{"compound": "Sn4Pd", "space_group": "Ccce", "system": "+3% biaxial strain in the (001) plane, other dimensions held", "method": "r2SCAN", "calculated VBM–CBM gap [eV]": 0.0}
{"compound": "GaIn2BP4", "space_group": "Pmm2", "method": "MN12-SX", "calculated VBM–CBM gap [eV]": 1.1}
{"compound": "Mo6Nb", "space_group": "R-3m", "system": "+2.4% biaxial strain in the (0001) plane", "method": "TPSS", "calculated VBM–CBM gap [eV]": 0.0}
{"compound": "BaGe3S4", "space_group": "Cmmm", "method": "HSEsol", "calculated VBM–CBM gap [eV]": 0.8}
{"compound": "In4GeBi2Te", "space_group": "I-42m", "system": "on the lattice of In4GeSb2Te", "method": "B1WC", "remark": "doubtful: the run may have ended in a false, metastable or unconverged electronic or spin state", "calculated VBM–CBM gap [eV]": 0.3}
{"compound": "Fe3Mn", "space_group": "Pmma", "system": "+4.5% uniaxial strain along [100]", "method": "r2SCAN", "calculated VBM–CBM gap [eV]": 0.0}
{"compound": "Cd2Pb3Se5", "space_group": "R-3m", "system": "+2% uniaxial strain along [11-20], other dimensions held", "method": "PBEsol", "calculated VBM–CBM gap [eV]": 0.2}
{"compound": "CaIrO3-type magnesium metasilicate", "method": "PBEsol", "calculated VBM–CBM gap [eV]": 4.9, "measured": "MgSiO3 (enstatite, Pbca): band gap = 8.8 eV (300 K, normal-incidence specular reflectance)"}
{"compound": "CdNi5P", "space_group": "P4/mmm", "system": "on the lattice of Ni5InP", "method": "HSE12s+SOC", "calculated VBM–CBM gap [eV]": 0.0}
{"compound": "GaZnCo2Ir2Ti2", "space_group": "P-4m2", "method": "rVV10", "calculated VBM–CBM gap [eV]": 0.0}
{"compound": "tristrontium tungstate", "space_group": "C2/m", "method": "HSE06", "calculated VBM–CBM gap [eV]": 4.4}
{"compound": "SnCsSb", "space_group": "P63mc", "method": "r²SCAN0", "calculated VBM–CBM gap [eV]": 1.1}